Simulation summary

Calculations on the reaction MoO2Cl2* → MoO2Cl* + Cl* on Mo(321) precovered with 12.6 NH per nm² (1.11 nm² cell) with RPBE//rev-vdW-DF2 (remark: the saddle has no imaginary mode on a rigid slab; the top lies below the separated reactants or products) yield a transition-state energy referenced to the vapor-phase reactant of -1.81 eV.

Calculations on the elementary step (CH3)3CNH2* → CH3C(CH2)(CH3)NH2* + H* on CH2CHCH2-covered Ir(111) with 2.9 preadsorbed CH2CHCH2 per nm² (A = 1.03 nm²) with r²SCAN+rVV10//rev-vdW-DF2 (remark: the same calculation in rev-vdW-DF2 missed its lab check on clean surfaces' barriers; any barrier to entering the layer is left out) yield a transition-state energy referenced to the vapor-phase reactant of -0.67 eV.

With RPBE//rev-vdW-DF2, we obtain for O2* → 2 O* on CO-precovered Rh(111) (9.9 CO/nm²) (A = 1.01 nm²) (remark: any barrier to entering the layer is left out) a transition-state energy referenced to the vapor-phase reactant of 0.32 eV.

Calculations on the reaction N2H4* → 2 NH2* on Ru(10-15) precovered with 1.8 PhEt per nm² (1.69 nm² cell, PhEt: ethylbenzene) with optB88-vdW//rev-vdW-DF2 (remark: the same calculation in rev-vdW-DF2 missed its lab check on clean surfaces' barriers; any barrier to entering the layer is left out) yield a transition-state energy referenced to the vapor-phase reactant of -1.12 eV.